DFT (r2SCAN) gives a LiSnI₃(010) slab (Cmc2₁, No. 36) a VBM depth below vacuum of 6.1 eV.
DFT (r2SCAN) gives Ta₅W₄ (I4/mmm, No. 139) a shear modulus of 73 GPa and an E of 200 GPa.
r2SCAN+rVV10 gives a Sc₂Se₃(121) slab (Pnma, No. 62) a VBM depth below vacuum of 5.9 eV.
HSEsol gives Cd₂ZnTe₃ (Cc, No. 9) an E_form of -0.6 eV/atom.
DFT (r2SCAN) gives Ag2HgSiSe2S2 (C2) a cell volume per atom of 24 Å³ per atom.
DFT (r2SCAN) gives Hf₂FeAl₃ (R-3m, No. 166) (wavelength: 633, thickness: 10) a colour coordinate b* of 1, a C*_ab of 1, a solar absorption efficiency of a flat surface of 44 %, a daylight transmittance at a film thickness of 10 nm of 26 %, a photon-energy span of the hyperbolic band of 0.00 eV and a 633 nm reflectivity contrast between light polarizations of 5 points.
In the lab, Al0.5Ga0.5As (alloy, F-43m) shows a thermal conductivity of 11 W/(m K) (alloy). Boltzmann equation in the hybrid HSE06 predicts that CuPt-ordered GaAlAs2 (R3m) has a proportion of lattice thermal conductivity due to interband phonon tunnelling at 300 K (Boltzmann transport, HSE06) of 0.18 %, a κ_L,max/κ_L,min at 300 K (HSE06, BTE) of 1.18, a lattice contribution to the thermal conductivity at 300 K, minimized over direction (Boltzmann equation, HSE06 hybrid functional) of 39.27 W/m-K, a mean ratio of phonon linewidth to phonon frequency at 300 K from the Boltzmann equation with HSE06 force constants of 0.32 %, an average lattice thermal conductivity at 300 K from the Boltzmann transport equation (HSE06) of 44.09 W/m-K and an orientation-averaged phonon thermal conductivity at 300 K for a crystallite size of 20 nm, calculated with the HSE06 hybrid functional of 6.7 W/m-K.
optB86b-vdW predicts that HgAsP (P3m1, No. 156) has a D_calc of 6.71 g/cc and an energy relative to competing phases of 59 meV/atom.
r2SCAN+rVV10 gives NiRh₂Se₄ (C2/m, No. 12) a magnetic moment of 0.0 μB/atom.
ensemble Monte Carlo (on r2SCAN's valleys corrected by HSE06) gives Cu₂CdSiS₄ (Pmn2₁, No. 31) a mean electron velocity over the first 50 nm of travel (E = 100 kV/cm) of 2.25 10⁷ cm/s and an electron drift velocity v_d at E = 100 kV/cm of 1.29 10⁷ cm/s.
HSE06 with spin-orbit coupling where it matters, at 300 K gives ZnAlON (Pca2₁, No. 29) a HSE06 hole DOS mass of 2.20 m0.
DFT (r2SCAN) predicts that a Pm₂Ag(103) slab (P4/mmm, No. 123) has a work function of 3.2 eV.
hybrid DFT (HSE06) predicts that As2S5 (Fdd2) has a cell volume per atom of 33 Å³ per atom.
TASK predicts that Mg₄ZnSe₅ (I-4, No. 82) has a TASK-calculated energy separation between the lowest direct gap and the fundamental gap of 0.00 eV.
hybrid DFT (HSE06) gives BaPbTeO₆ (P312, No. 149) an E_form of -1.5 eV/atom.
DFT (r2SCAN) predicts that K5Bi2Sb2 (C2/m) has a cell volume per atom of 41 Å³ per atom.